Computed values

HSE predicts that an interstitial H atom neighboring a Si-on-C antisite in 4H-CSi (C k-site, spin moment 0 μB at q = +1, 1 μB at q = 0, not the ground-state structure at q = 0 but a metastable one) (remark: one charge is never the lowest (negative U)) has a (0/+) defect level above the top of the valence band of 2.24 eV and a (0/+) defect level below the bottom of the conduction band of 0.90 eV.
HSE predicts that interstitial B in InAlP2 (P-4m2) (remark: a lower state may be missing; a charge may not be stable; this method missed its lab check) has a (0/+) defect level above the top of the valence band of 1.49 eV, a (0/+) defect level below the bottom of the conduction band of 0.78 eV, a (−/0) defect level above the top of the valence band of 1.67 eV and a (−/0) defect level below the bottom of the conduction band of 0.60 eV.
DD-r2SCAN predicts that a Ga vacancy defect neighboring a Ca substitutional on Ga in monoclinic Ga$_{2}$O$_{3}$ (Ga sites: CN = 4 to O, d$_{avg}$ = 1.84 Å, and CN = 6 to O, d$_{avg}$ = 2.00 Å, M = 1 μB (q = -1), 0 μB (q = -2)) (remark: one charge is never the lowest (negative U)) has a (2−/−) defect level above the top of the valence band of 3.23 eV and a (2−/−) defect level below the bottom of the conduction band of 2.31 eV.
HSE predicts that a substitutional Sn impurity neighboring a substitutional Au impurity in Si (overall spin moment 1 μB when the defect charge is 0, 0 μB when it is -1) has a (−/0) defect level above the top of the valence band of 0.76 eV and a (−/0) defect level below the bottom of the conduction band of 0.38 eV.
PBEsol on r2SCAN geometries predicts that manganese interstitial in amorphous Al$_{2}$O$_{3}$ (cell average, taking the minimum-energy configuration from each cell) (remark: not checked against measurements; a learned potential made the glass; an electronic state is unsure; charge or spin leaves the guest in some cells) has a (0/+) defect level above the top of the valence band of 3.25 eV.
r2SCAN with HSE06 band edges predicts that a Fe substitutional on Al in luzonite-type Ga$_{0.75}$Al$_{0.25}$As (ordered phase of the alloy) (remark: less sure for a partly filled d or f shell; this method missed its lab check) has a (−/0) defect level above the top of the valence band of 0.81 eV and a (−/0) defect level below the bottom of the conduction band of 0.86 eV.
DD-RSH-CAM predicts that O on As's site in Al8SbAs7 (F-43m) (an ordered alloy, on the 24g site with 4 Al neighbours at a mean 2.47 Å) (remark: this method missed its lab check) has a (−/+) defect level above the top of the valence band of 1.05 eV and a (−/+) defect level below the bottom of the conduction band of 0.74 eV.
r2SCAN+rVV10 predicts that Pt interstitial within a freestanding 2H-MoTe$_{2}$ monolayer (remark: such values missed their lab check) has a (+/2+) defect level above the top of the valence band of -0.43 eV, a (+/2+) defect level below the bottom of the conduction band of 1.60 eV, a (+2/+1) transition level referenced to vacuum of -5.50 eV, a (0/+) defect level above the top of the valence band of 0.21 eV, a (0/+) defect level below the bottom of the conduction band of 0.96 eV and a (+1/0) transition level referenced to vacuum of -4.86 eV.
r²SCAN gives antimony interstitial in amorphous AlN (cell average, taking the minimum-energy configuration from each cell) (remark: not checked against measurements; a learned potential made the glass) a (2+/3+) defect level above the top of the valence band of 0.07 eV, a (+/2+) defect level above the top of the valence band of 0.38 eV and a (−/+) defect level above the top of the valence band of 2.09 eV.
HSE predicts that Pb on Mg's site in rutile MgF2 (P42/mnm) (remark: spin-orbit coupling matters here, and is left out; a charge may not be stable; the host's gap may be too narrow) has a (2−/−) defect level above the top of the valence band of 9.46 eV and a (2−/−) defect level below the bottom of the conduction band of 0.00 eV.
HSE predicts that Si_Se point defect in suspended monolayer 1T-SnSe$_{2}$ (remark: the carrier is lower when delocalised; the same atoms are lower as another defect; one charge is never the lowest in HSE06 (negative U); such values missed their lab check) has a (−/0) defect level above the top of the valence band of 2.05 eV, a (−/0) defect level below the bottom of the conduction band of -0.53 eV and a (0/-1) transition level referenced to vacuum of -4.53 eV.
r2SCAN with HSE06 band edges predicts that Re on Hf's site in HfZrO4 (P21) (an ordered alloy) (remark: spin-orbit coupling matters here, and is left out; less sure for a partly filled d or f shell; the host's gap may be too narrow) has a (2+/3+) defect level above the top of the valence band of 1.63 eV, a (2+/3+) defect level below the bottom of the conduction band of 4.07 eV, a (+/2+) defect level above the top of the valence band of 1.92 eV, a (+/2+) defect level below the bottom of the conduction band of 3.79 eV, a (0/+) defect level above the top of the valence band of 3.04 eV and a (0/+) defect level below the bottom of the conduction band of 2.66 eV.
HSE predicts that Ge on Sb's site in stibnite Sb2S3 (Pnma) (on the 4c site with 5 S neighbours at a mean 2.70 Å) (remark: not checked against measurements) has a (−/+) defect level above the top of the valence band of 0.72 eV and a (−/+) defect level below the bottom of the conduction band of 1.11 eV.
HSE gives a Re substitutional on Al in sapphire (Al$_{2}$O$_{3}$) (overall spin moment 1 μB when the defect charge is +3, 2 μB when it is +2) a (2+/3+) defect level above the top of the valence band of 1.16 eV and a (2+/3+) defect level below the bottom of the conduction band of 6.95 eV.
r2SCAN+rVV10 with HSE06 band edges predicts that an Ir substitutional on Al in ordered In$_{0.75}$Al$_{0.25}$As (P$\bar{4}$3m) (ordered phase of the alloy) (remark: spin-orbit coupling matters here, and is left out; less sure for a partly filled d or f shell; a charge may not be stable) has a (−/0) defect level above the top of the valence band of 0.95 eV and a (−/0) defect level below the bottom of the conduction band of 0.09 eV.
r²SCAN gives a Ti substitutional on Al neighboring a Hf substitutional on Al in AlN (most stable geometry for each charge state) (remark: the spin is unsure; not checked against measurements) a (−/0) defect level above the top of the valence band of 4.36 eV, a linear pressure coefficient of ε(0/-1) − E$_{VBM}$ of 14 meV/GPa and a pressure coefficient of E$_{C}$ − ε(0/-1) of 28 meV/GPa.
HSE06 on r2SCAN geometries gives an extra Ir atom in phosphosilicate glass with one P to eight Si (cell average, taking the minimum-energy configuration from each cell) (remark: not checked against measurements; the glass is a bond-switching model) a (2+/3+) defect level above the top of the valence band of 0.12 eV, a (+/2+) defect level above the top of the valence band of 2.25 eV, a (0/+) defect level above the top of the valence band of 2.84 eV and a (−/0) defect level above the top of the valence band of 5.06 eV.
r2SCAN+rVV10 with HSE06 band edges predicts that an interstitial Ni atom in α-As$_{2}$Te$_{3}$ (C2/m) (remark: a lower state may be missing; spin-orbit coupling matters here, and is left out; less sure for a partly filled d or f shell; a charge may not be stable; this method missed its lab check) has a (0/2+) defect level above the top of the valence band of 0.01 eV and a (0/2+) defect level below the bottom of the conduction band of 0.75 eV.
HSE predicts that an Ir substitutional on Zr in monoclinic O$_{2}$Zr (overall spin moment 4 μB when the defect charge is +3, 3 μB when it is +2) (remark: the spin is unsure; the host itself traps this carrier about as well) has a (2+/3+) defect level above the top of the valence band of 0.29 eV and a (2+/3+) defect level below the bottom of the conduction band of 5.00 eV.
r²SCAN gives nitrogen substituting for oxygen in amorphous indium gallium oxide with In:Ga = 1:5 (at the oxygen site bound to gallium at 1.86 and 1.89 Å and to indium at 2.08 Å before defect formation) (remark: a learned potential made the glass; not checked against measurements, and a related check on crystals missed; one site in one model; includes a lasting rearrangement of the glass) a (−/+) defect level above the top of the valence band of 0.86 eV.
DD-r2SCAN predicts that Cr on Ga's site in zinc-blende GaAs (F-43m) (in its lowest form at each charge) has a (0/+) defect level above the top of the valence band of 0.22 eV, a linear pressure coefficient of ε(+1/0) − E$_{VBM}$ of 0 meV/GPa and a pressure coefficient of E$_{C}$ − ε(+1/0) of 114 meV/GPa. In the lab, GaAs (F-43m) shows a defect level above the valence band of 0.5 eV (for Cr, hole trap, donor-like, Cr3+/Cr4+ level of isolated Cr on Ga site, approximate, photocapacitance and DLTS).
HSE gives a Mg substitutional on Si neighboring an Al substitutional on Si in β-N$_{4}$Si$_{3}$ (P6$_{3}$/m) (most stable geometry for each charge state) (remark: not checked against measurements) a (−/0) defect level above the top of the valence band of 0.53 eV, a linear pressure coefficient of ε(0/-1) − E$_{VBM}$ of 0 meV/GPa and a pressure coefficient of E$_{C}$ − ε(0/-1) of 14 meV/GPa.
DD-RSH-CAM gives F on Se's site in MgZnSe2 (P-4m2) (an ordered alloy) (remark: this method missed its lab check) a (−/+) defect level above the top of the valence band of 2.96 eV and a (−/+) defect level below the bottom of the conduction band of 0.79 eV.
HSE predicts that a B substitutional on Ga in GaN (remark: the host's gap may be too narrow) has a (0/+) defect level above the top of the valence band of 0.16 eV and a (0/+) defect level below the bottom of the conduction band of 3.05 eV.